{"compound": "β-PbF2(111)", "system": "reaction Pb* + 2 F* + SiI4(g) → Pb vacancy + PbFI(g) + SiFI3(g) at a top Pb atom (originally bonded to 7 F), 1.35 nm² cell", "method": "rev-vdW-DF2//r2SCAN+rVV10", "remark": "r2SCAN+rVV10 missed its lab check on which materials etch; may include a rearrangement of the surface; the vacancy's form may be peculiar to r2SCAN+rVV10", "ΔE_rxn per atom removed (overall reaction) [eV]": 2.20}
{"compound": "an O vacancy with added H near the interface of amorphous Hf0.5Zr0.5O2 on amorphous SiO2", "system": "0.3 Å into the amorphous Hf0.5Zr0.5O2 from interface 1", "method": "HSE06", "remark": "one site in one model; the passivant doesn't stay bonded at the defect", "integrated spin density in charge state +3 [μ_B]": 0.00, "minimum bond length at the H atom (H–O bond), charge state +3 [Å]": 0.976, "IAO-based partial atomic charge on H at total charge +3 [e]": 0.39}
{"compound": "free-standing TiO2(110) thin film (rutile, P42/mnm, 6 cation layers)", "system": "2×1 cell, bare faces, 2 neodymium in place of titanium and 1 oxygen vacancy per 38 Å² cell, dopants in the middle layers", "method": "LDA on r2SCAN+rVV10 geometries", "remark": "not checked against measurements", "solution energy (taking up hexagonal Nd2O3 and giving off rutile TiO2) [eV per Nd]": 0.668, "unsigned change in vacuum-level step relative to the undoped film [eV]": 0.45}
{"compound": "BCl3 on an otherwise clean Re(0001) surface", "system": "molecular adsorbate, areal density 0.95 nm⁻²", "method": "r2SCAN+rVV10", "remark": "this method missed its lab check; at best metastable, as a reacted form is lower in r2SCAN+rVV10", "ΔE_ads (negative means binding) [eV]": -2.05}
{"compound": "monoclinic zirconium oxide", "system": "Mg–Cl defect pair (MgZr–ClO), charge 0, spin 1/2, on the O site with 3 Zr at a mean 2.09 Å, about C1 symmetry, nucleus: O with 3 Zr at 2.05 to 2.13 Å, 2.69 Å from the atom with the most spin", "method": "PBEsol on HSE06 geometries", "remark": "this charge is never the stable one", "Fermi contact hyperfine coupling a_iso of ¹⁷O [MHz]": -4.78, "anisotropic ¹⁷O hyperfine coupling constant b (A∥ = a + 2b) [MHz]": -8.57, "¹⁷O quadrupole coupling constant [MHz]": -0.90, "local spin population from Voronoi analysis [electrons]": 0.054}
{"compound": "6-atom Nb nanocluster on the CH3-capped Si(111) surface, one CH3 per top Si atom", "method": "r2SCAN+rVV10", "remark": "this method missed its lab check; reactions weren't searched for, so a lower one may exist", "relative energy of the surface-bond-cleaving geometry versus the lowest-lying intact geometry [eV]": -5.98}
{"compound": "amorphous indium zinc oxide with an atomic In:Zn ratio of 1:1", "system": "Zn atom (bonded to 5 O; to 4 O without the defect; 2.43 Å from the defect) at interstitial H (charge -1; as a hydroxyl; nearest metals Zn at 2.4 Å, Zn at 2.5 Å, Zn at 2.8 Å, Zn at 2.8 Å and Zn at 2.8 Å)", "method": "r2SCAN", "remark": "not checked against measurements; a learned potential made the glass; it may ionize in a larger cell; metals trap two of the electrons, and in HSE06 such forms are almost never as stable as charge +1; without the cell's charged background, about 0.2 eV higher per unit of positive charge; with the core hole its sign may differ", "initial-state Zn 1s core-level binding energy shift relative to the Zn average in the defect-free film [eV]": -0.05, "initial-state chemical shift of the Zn 1s XPS binding energy from the same atom's defect-free value [eV]": -0.16}
{"compound": "interstitial oxygen near the interface between amorphous ZrO2 and the underlying amorphous Al2O3", "system": "located 0.2 Å from interface 2 within a-Al2O3, at q = 0 bonded to 1 Al + 1 O + 2 Zr, at q = -2 bonded to 2 Al + 1 Zr", "method": "r2SCAN", "remark": "one site in one model; the defect moves or rebonds away from this site; not converged with the cell's size; its depth differs with its charge; the same calculation in HSE06 missed its lab check", "thermodynamic transition level ε(0/-2) relative to the valence band maximum of amorphous ZrO2 [eV]": 1.24}
{"compound": "amorphous In-Ga oxide (In:Ga = 1:1)", "system": "Ga atom (bonded to 5 O; 4.00 Å from the defect) at an O vacancy (charge 0; the missing O was bonded to 1 In and 2 Ga; nearest metals In at 1.3 Å, Ga at 1.6 Å, In at 3.5 Å, Ga at 3.5 Å and Ga at 3.5 Å)", "method": "LAK on r2SCAN geometries", "remark": "such values missed their lab check; a learned potential made the glass; includes a lasting rearrangement of the glass", "gallium-71 quadrupolar coupling C_Q [MHz]": -15.1}
{"compound": "O vacancy near the interface of SiO2 on 4H-SiC, polar (0001)/(000-1) faces", "system": "3.1 Å into the amorphous SiO2 from interface 1, the Si face, (0001), of 4H-SiC against SiO2, total charge 0, reaction: Si-Si + NH3 → Si-NH2 + H-Si", "method": "HISS + transition-state theory with a kT/h prefactor", "remark": "one path at one site in one model; the bonds that change differ from those named; an end point may not be fully relaxed; the products have a lower arrangement; not checked against measurements", "common logarithm of the zero-point-corrected back-reaction rate in s⁻¹ at 125 °C": -13.5, "common logarithm of the zero-point-corrected back-reaction rate in s⁻¹ at 400 °C": -2.5}
{"compound": "Al3Sc (scandium trialuminide)", "space_group": "Pm-3m", "system": "random distribution of Cl on the Al sublattice, 5.8 defects per 100 lattice sites, i.e. 8% of the Al sublattice", "method": "LDA on PBEsol geometries", "remark": "many defects may have changed form on relaxing", "electronic density of states at the Fermi energy, N(E_F) [states/(eV atom)]": 0.40}
{"compound": "N impurity in a Σ3(110) twist boundary of BCC W", "system": "interstitially segregated, 2.35 solute atoms per square nanometre", "method": "PBEsol+SOC + Landauer transport", "remark": "the same calculation in r2SCAN missed its lab check on pure metals' clean boundaries; the functionals differ widely on the added resistance; may not be converged", "added area-specific resistance vs. the undoped boundary [fΩ m²]": -0.080, "area-specific resistance [fΩ m²]": 1.57, "⟨R⟩, average electron reflection probability [%]": 54.0, "Landauer conductance per unit area [×10¹⁵ S/m²]": 0.3449}
{"compound": "16-formula-unit rock-salt MgO cell with 2 Al on the Mg sublattice and 1 empty Mg site", "system": "energetically most favorable arrangement found, stress-free cell (I4/mmm)", "method": "DD-PBE0 on r2SCAN+rVV10 geometries", "remark": "not checked against measurements", "calculated VBM–CBM gap [eV]": 8.2}
{"compound": "reaction Ir(EtCp)(CO)2* → Ir(CO)2* + (EtCp)* on Ir(111) precovered with 5.6 CO per nm²", "system": "supercell area of 1.61 nm²", "method": "harmonic transition-state theory on RPBE//rev-vdW-DF2", "remark": "may be too fast, as any rise to the separated fragments isn't counted; the reactant is unbound in this method, so this means little", "lg(k_fwd/s⁻¹) at 200 °C": 6.5, "lg(k_fwd/s⁻¹) at 300 °C": 7.7, "lg(k_fwd/s⁻¹) at 400 °C": 8.6}
{"compound": "clean Si(001)-(2×1) under −1.5% biaxial strain", "system": "neutral S atom on Si's site, 2.29 nm² supercell", "method": "rev-vdW-DF2//r2SCAN+rVV10", "remark": "r2SCAN+rVV10 missed its lab check; includes a rearrangement of the surface; its electronic state is in doubt; may include the trapping of the dopant's carrier", "segregation energy to the 4th atomic layer from the 9th, under a dimer row (negative = energetically favored) [eV]": -1.37}
{"compound": "TiSi2(C54)(001), rearranged from the bare surface, at 15.3 adsorbed S per nm²", "system": "1.57 nm² supercell", "method": "r2SCAN+rVV10", "remark": "a rebuilt layer, which a real surface needn't reach", "⟨q_Bader⟩ before modification, surface Ti sites taking up 1 added S [e]": 1.29, "mean Bader charge of surface Ti bonded to 1 added S, after modification [e]": 1.34, "average initial length of the Ti–Si back bonds left unbroken by the modification, for surface Ti atoms that bond to 1 added S [Å]": 2.713, "mean d(Ti–Si) of intact back bonds, post-modification, surface Ti with 1 added S [Å]": 2.733}
{"compound": "elementary step AlH(CH3O)* → AlH* + CH3O* on the Al-terminated D0₂₃-ZrAl3(110) slab", "method": "rev-vdW-DF2", "Al-O bond length in the transition state (breaking bond) [Å]": 2.06, "absolute value of the transition-state imaginary frequency, frozen slab [1/cm]": 85, "net charge on the adsorbate at the saddle point (Bader partitioning) [e]": -0.78, "zero-point energy correction to the forward activation energy [eV]": -0.02}
{"compound": "H_i at the SiO2/GaN interface for both polarities of GaN", "system": "4.8 Å from interface 2 toward the GaN bulk, N-polar GaN(000-1) in contact with SiO2, +1 charge state bonded to 1 N, -1 charge state bonded to 3 Ga", "method": "HSE06", "remark": "one site in one model; a metastable level; this method missed its lab check", "0/-1 CTL relative to the GaN VBM [eV]": 1.98, "(0/-1) charge transition level below the CBM of GaN [eV]": 1.23, "thermodynamic transition level ε(0/-1) relative to the valence band maximum of amorphous SiO2 [eV]": 3.05, "CTL (0/-1) depth below the a-SiO2 CBM [eV]": 4.42}
{"compound": "perovskite BaZrO3 with 1 In for Zr and 1 Ta for Zr in 8 formula units", "system": "lowest arrangement found, stress-free, space group P-1", "method": "PBEsol", "remark": "not checked against measurements; its symmetry isn't settled", "calculated VBM–CBM gap [eV]": 2.8}
{"compound": "aqueous HF/HCl etching of the Si–O bond of Si(OH)3-OB(OH)2 (borosilicate glass cluster model)", "system": "associative route in 1 M pre-associated etchant with 3 extra explicit solvent waters", "method": "ωB97M-V/SMD//B3LYP-D4", "remark": "this method missed its lab check", "ΔE‡_elec(gas) contribution to ΔG‡ (25 °C) [kJ mol⁻¹]": -74.7, "continuum solvation correction ΔΔG_solv to the free-energy barrier at 25 °C [kJ mol⁻¹]": 50.1, "ZPE correction to the activation free energy at 25 °C [kJ mol⁻¹]": 18.1, "thermal enthalpy part of the Gibbs energy barrier at 25 °C [kJ mol⁻¹]": -3.4, "entropic contribution (−TΔS‡) to the Gibbs free energy of activation at 25 °C [kJ mol⁻¹]": 61.3}
{"compound": "aqueous oxidation of the Ge-Ge bond of Ge(OGeH3)2(GeH3)-GeH3 (a cluster model of germanium under its native oxide) by HO2⁻", "system": "microsolvated by 3 additional H2O, c(etchant) = 1 mol/L, oxidation in multiple steps", "method": "ωB97M-V/SMD//B3LYP-D4", "remark": "this method missed its lab check; ωB97M-V's barriers for Ge and SiGe are far above those from measured etch rates", "ΔG‡ at 25 °C (maximum rise in G from the reactants or any prior minimum) [kJ mol⁻¹]": 74.4, "log10 of the Eyring rate constant per bond (s⁻¹) at 25 °C and 1 M etchant": -0.2, "base-10 logarithm of the second-order rate constant per bond in L/(mol·s) from the Eyring equation at 25 °C and infinite dilution": -0.2}
{"compound": "TiSi (titanium monosilicide)", "space_group": "Pnma", "system": "freestanding [010]-oriented nanowire, 1.36 nm in diameter,, 36 atoms per unit cell, composition Ti18Si18", "method": "PBEsol on rescaled r2SCAN geometries", "remark": "functionals differ widely on its moments", "electronic density of states at the Fermi energy, N(E_F) [states/(eV atom)]": 0.702}
{"compound": "amorphous gallium zinc oxide with an atomic Ga:Zn ratio of 1:2", "system": "O atom (bonded to 1 Ga and 2 Zn; 2.66 Å from the defect) at interstitial H (charge +1; as a hydroxyl; nearest metals Zn at 2.5 Å, Ga at 2.5 Å, Zn at 2.6 Å, Zn at 2.9 Å and Zn at 3.1 Å)", "method": "LAK on r2SCAN geometries", "remark": "such values missed their lab check; a learned potential made the glass", "C_Q(¹⁷O) [MHz]": 4.92}
{"compound": "AlN in the flat-layer P6_3/mmc-type hexagonal structure (planarity imposed), with Ca on 12.5% and Sn on 12.5% of cation sites", "system": "zero pressure, one Al36Ca6Sn6N48 SQS", "method": "LDA", "remark": "not checked against measurements", "ΔE relative to wurtzite [meV per formula unit]": 199.8}